Computed values

r2SCAN+rVV10 gives the manganese nickel arsenide MnNi6As (Fm-3m) a second-largest principal plasma energy ħω_p as a fraction of the largest of 1, a flat-surface solar absorptance of 37 %, a visible light transmittance of a film 10 nm thick of 17 %, a localised surface plasmon Q factor (−ε_1/ε_2) for 1550 nm light of 0.00, a reflectance at 1550 nm of 67 % and a ΔR between polarizations at 1550 nm of 0 points. r2SCAN meta-GGA predicts that the hafnium vanadium germanide HfVGe (I4/mmm) has an E_f of -0.69 eV/atom. r2SCAN meta-GGA predicts that Sc3Zn3O (Fd-3m) has a density ρ of 5.40 g cm⁻³, a decomposition energy ΔE_d (compound minus competing phases) of -8 meV atom⁻¹, an E_coh of 4.00 eV/atom and a density of states at the Fermi level of 0.51 per eV per atom. r2SCAN+rVV10 gives BaGa2SiS6 (P1) an E_f of -1.24 eV/atom. r2SCAN+U, with HSE06's ε∞ predicts that Ga2V4O11 (P-1) has a highest phonon frequency at Γ with the non-analytical term correction of 924 cm^-1 and a static birefringence of 2.43. r2SCAN's bands fitted to HSE06's (with spin-orbit coupling) predicts that the indium gallium nitride In3GaN4 (Cm) (temperature: 900, bands: hse06, doping: 19) has a HSE06+SOC band gap of the bands used (negative for band overlap) of 1.02 eV. HSE06 with spin-orbit coupling predicts that Bi2Sb2S3 (R-3m) has an E_inv (HSE06, negative for inverted bands) of -1.40 eV, a HSE06 band gap including spin–orbit coupling of 0.17 eV and a topological energy gap from the HSE06 hybrid functional of 0.00 eV. HSEsol, of the electrons alone, at long wavelengths predicts that ZnAlSbTe (R3m) has a birefringence Δn of 0.020 and an optical refractive index of 2.955.